Simulation summary

anatase TiO2 supercell of 8 formula units with 2 Al and 2 Sb substituting for Ti, space group C2/m, lowest-energy configuration sampled, fully relaxed at zero pressure, a ≤ b in the parent anatase frame; LDA (remark: the same calculation in r2SCAN+rVV10 missed its lab check); soft-mode frequency along a 178 cm-1; soft-mode frequency along b 73 cm-1; soft-mode frequency along c 457 cm-1; soft-mode share of the ionic permittivity along a 0.16; soft-mode share of the ionic permittivity along b 0.11; soft-mode share of the ionic permittivity along c 0.75
cubic CoAl (Pm-3m), freestanding 0.55-nm-diameter nanowire oriented along the [100] direction, longitudinal transport at 300 K, one 6-atom Al3Co3 unit per period; RPBE on rescaled PBEsol geometries (remark: not checked against measurements; its moments gain little, and may vanish with more k-points); ballistic conductance 3.11 G₀; ballistic conductance per cross-sectional area 0.975 ×10¹⁵ S/m²; ratio to the bulk's ballistic conductance per area 2.09; ratio to the bulk's conductivity (at the same constant relaxation time) 1.66; share of the ballistic conductance in the majority spin channel 49 %
GeCl4 adsorbed on the clean, buckled-dimer Ge(100)-p(2×2) surface, non-dissociative adsorption, θ = 0.78 nm⁻²; r²SCAN+rVV10 (remark: at best metastable, as a reacted form is lower in r2SCAN+rVV10); deformation energy of the surface 0.01 eV; deformation energy of the adsorbate 0.01 eV; interaction energy of the deformed adsorbate and surface -0.49 eV; nonlocal dispersion term of the adsorption energy -0.33 eV; zero-point energy change on adsorption 0.01 eV; highest harmonic wavenumber of the adsorbate 451 cm-1
amorphous 1:3:2 indium-gallium-zinc oxide, Ga atom (bonded to 4 O; 3.67 Å from the defect) at interstitial H (charge -1; as a hydroxyl; nearest metals Ga at 2.4 Å, Zn at 2.5 Å, In at 3.1 Å, Ga at 3.4 Å and Zn at 3.7 Å); r²SCAN (remark: not checked against measurements; a learned potential made the glass; it may ionize in a larger cell; metals trap two of the electrons, and in HSE06 such forms are almost never as stable as charge +1; without the cell's charged background, about 0.2 eV higher per unit of positive charge; with the core hole its sign may differ); initial-state Ga 1s binding-energy shift (relative to its element's mean in the defect-free film) 0.20 eV; initial-state Ga 1s binding-energy shift (relative to the same atom without the defect) 0.00 eV
EtNH2 adsorbed on bare W(110), non-dissociative adsorption, θ = 0.88 nm⁻²; rev-vdW-DF2 (remark: the same calculation in r2SCAN+rVV10 missed its lab check); adsorption energy (negative if bound) -1.44 eV
surface reaction RhCl(CO)2(ads) + O(ads) → RhCl(CO)(ads) + CO2(ads) on Rh(111) bearing 9.9 preadsorbed O per nm², simulation cell of 1.01 nm² in the surface plane; harmonic transition-state theory on rev-vdW-DF2 (remark: this method missed its lab check on clean surfaces' barriers; the layer rearranges into a higher form than its reference, and a lower one may exist; the search may have missed a lower arrangement of the layer; the barrier may be too low, as DFT didn't follow the whole path; DFT didn't follow the whole path; may be too fast, as any rise to the separated fragments isn't counted); log10 of the forward rate constant in s⁻¹ (200 °C, per site at unit coverages) 1.5; log10 of the forward rate constant in s⁻¹ (300 °C, per site at unit coverages) 3.6; log10 of the forward rate constant in s⁻¹ (400 °C, per site at unit coverages) 5.0
gaseous SnCl3(StBu), name: (tert-butanethiolato)trichlorotin; ωB97M-V//ωB97X-D3(BJ); S 3p share of the orbital emptied by vertical ionization 86 %; C 2p share of the orbital emptied by vertical ionization 4 %; root-mean-square radius of the orbital emptied by vertical ionization 1.6 Å
polycrystalline fcc Au conductor line with an insulating liner 1 nm thick, trench twice as deep as wide, 295 K, diffuse walls, grain length three times the conductor's width; r²SCAN + a Boltzmann-Landauer line model (remark: not checked against measurements; some of the line model's inputs missed their lab checks; the functionals differ widely on the bulk resistivity; the grain boundaries' resistance may not be converged; the grain boundaries' resistance may depend on the cell); resistance per length (12 nm wide trench) 411 Ω/μm
amorphous phase of InGaZnO4 (3 K/ps quench), O atom (bonded to 1 Ga and 2 Zn; to 1 In, 1 Ga and 2 Zn without the defect; 3.43 Å from the defect) at an O vacancy (charge +2; the missing O was bonded to 1 In, 1 Ga and 1 Zn; nearest metals Zn at 2.3 Å, Zn at 2.8 Å, Ga at 3.0 Å, Ga at 3.0 Å and In at 3.2 Å); LAK on r²SCAN geometries (remark: such values missed their lab check; a learned potential made the glass); quadrupole coupling C_Q of ¹⁷O 4.37 MHz
the gas-phase dissociative ionization e⁻ + InCl(NEtMe) → In(NEtMe) + Cl⁺ + 2 e⁻; r²SCAN-D4//ωB97X-D3(BJ) (remark: not checked against measurements); thermochemical threshold energy at 0 K 15.67 eV
sinoite (Si2N2O), titanium atom occupying a silicon lattice site, charge -2, spin 1, about C1 symmetry, nucleus: Ti with 1 O at 1.91 Å and 3 N at 2.05 to 2.08 Å, part of the defect and with the most spin; DD-PBE0 on HSE06 geometries (remark: transition-metal guests' couplings missed their lab check; this charge is never the stable one; the ground state is unsure; much of the isotropic part may be the PAW potential's error; the orbital term is left out, and may be large); isotropic ⁴⁷Ti hyperfine coupling a 34.1 MHz
gas-phase dissociative ionization e⁻ + GaCl(NEt2) → Ga(NEt2)⁺ + Cl + 2 e⁻; ωB97M-V//ωB97X-D3(BJ) (remark: not checked against measurements); thermochemical threshold energy at 0 K 9.63 eV
gas-phase dissociation BF3(py) → BF3 + pyridine, py: pyridine; r²SCAN-D4//ωB97X-D3(BJ) (remark: not checked against measurements); bond dissociation energy at 0 K 1.05 eV
wurtzite AlN (P63mc), magnesium atom occupying an aluminum lattice site, charge 0, spin 1/2, about C3v symmetry, nucleus: N with 3 Al at 1.91 Å and 1 Mg at 2.25 Å, with the most spin; r²SCAN on HSE06 geometries; quadrupole coupling eQVzz/h of ¹⁴N 4.24 MHz; net spin on the atom (in its Voronoi cell) 0.550 electrons
NH3* dissociation into NH2* + H* on the Ir(111) surface at an acac coverage of 3.1 nm⁻², 1.61 nm² cell, acac: acetylacetonate; r²SCAN+rVV10//rev-vdW-DF2 (remark: the same calculation in rev-vdW-DF2 missed its lab check on clean surfaces' barriers; the layer has a lower arrangement that the search missed; the layer rearranges into a lower form than its reference; the search may have missed a lower arrangement of the layer; the clean surface's cell may differ in width); energy of the transition state less that on the clean surface, both relative to the gas 0.37 eV
amorphous 1:2:1 indium-gallium-zinc oxide, O atom (bonded to 2 In and 2 Ga at 2.04 to 2.19 Å), quenched sample no. 2, free of defects; r²SCAN (remark: such values missed their lab check; a learned potential made the glass); quadrupole coupling C_Q of ¹⁷O -2.30 MHz; field-gradient asymmetry η 0.54